Calculations on AgAlSiSe4 (I-4) with PBEsol (remark: without LO-TO splitting) yield a maximum zone-center phonon frequency (no LO-TO splitting) of 414 cm-1.
With PET-OMAD-S (machine-learned potential), we obtain for Ti3TaGe2 (I4mm, #107) an enthalpy of formation of -0.6 eV atom⁻¹.
Calculations on ZrHfSe3Te (P3m1, #156) with r2SCAN+rVV10 yield an enthalpy of formation of -1.4 eV atom⁻¹.
Calculations on InBaP (P3m1, #156) with PBEsol (remark: doubtful) yield an εs of 20.
With MVS, we obtain for NbLuMg2O6 (R3, #146) (remark: doubtful) an average electron effective mass of 2.39 mₑ.
With r2SCAN, we obtain for Na2SeI4 (I4/mmm, #139) a theoretical electronic band gap of 1.5 eV.
With SCAN, we obtain for Bi2Ni (C2/m, #12) (+2.4% uniaxial strain along [001]) a theoretical electronic band gap of 0.0 eV.
With SevenNet-0 (machine-learned potential), we obtain for CuGeF6 (P-1, #2) (-0.5% biaxial strain in the (001) plane) (remark: without LO-TO splitting) a maximum zone-center phonon frequency (no LO-TO splitting) of 588 cm-1.